Computed values

Calculations on the (110) surface of MnFePdNi (space group P4mm) (5.7 Å film) with SevenNet-0 (machine-learned potential) yield a surface energy of 1.27 J/m2.
Calculations on the (010) face of ordered Hf$_{0.5}$Zr$_{0.5}$O$_2$ (space group Pc) (10.1 Å thick film) with PBE yield a surface energy of 1.66 J/m2.
Calculations on the (111) surface of Al3Ag (space group Pm-3m) (18.8 Å film) with WC (remark: doubtful: it includes the strain energy of another functional's geometry) yield a surface energy of 0.79 J/m2.
Calculations on the (010) face of PtPdSi$_2$ (space group P2$_1$/m) (7.2 Å thick film) with PBE yield a surface energy of 1.39 J/m2.
With LDA, we obtain for the (110) face of rock-salt zirconium(III) nitride (11.4 Å thick film) a surface energy of 3.13 J/m2.
Calculations on the (001) face of thorium dodecaboride (space group Fm$\bar{3}$m) (11.3 Å thick film) with r2SCAN yield a surface energy of 3.63 J/m2.
With PBE+D3, we obtain for the (11-20) surface of MgGeN2 (space group P3m1) (6.5 Å film) (remark: doubtful: it includes the strain energy of another functional's geometry) a surface energy of 1.41 J/m2.
Calculations on the (110) face of YAlSi (space group Cmcm) (11.1 Å thick film) with PET-MAD-S 1.6 (machine-learned potential) yield a surface energy of 1.54 J/m2.
With PBE, we obtain for the (001) face of B1 sodium hydride (21.5 Å thick film) (remark: doubtful: it includes the strain energy of another functional's geometry) a surface energy of 0.19 J/m2.
With MACE-MPA-0 (machine-learned potential), we obtain for the (010) surface of GaAl4P4As (space group Cm) (3.9 Å film) a surface energy of 0.71 J/m2.
Calculations on the (100) surface of RuSeTe (space group Pmn21) (5.9 Å film) with PET-OMAD-S (machine-learned potential) yield a surface energy of 1.20 J/m2.
Calculations on the (100) surface of CaPd2As2 (space group I4/mmm) (8.6 Å film) with LDA (remark: doubtful: it includes the strain energy of another functional's geometry) yield a surface energy of 0.99 J/m2.
With PBE, we obtain for the (001) face of AgAsO$_2$ (space group C2) (6.3 Å thick film) (remark: doubtful: it includes the strain energy of another functional's geometry) a surface energy of 0.34 J/m2.
With LDA, we obtain for the (11$\bar{2}$0) face of lithium indium ditelluride (space group P3m1) (9.0 Å thick film) (remark: doubtful: it includes the strain energy of another functional's geometry) a surface energy of 0.32 J/m2.
With PET-OMAD-S (machine-learned potential), we obtain for the (11$\bar{2}$0) face of ordered InP$_{0.5}$As$_{0.5}$ (space group R3m) (8.5 Å thick film) a surface energy of 0.59 J/m2.
With PBEsol, we obtain for the (110) face of tantalum(IV) carbide (space group F$\bar{4}$3m) (5.1 Å thick film) a surface energy of 2.37 J/m2. Measurements on TaC (phase not stated) find a mean surface energy of 1.29 J/m² (1373 K).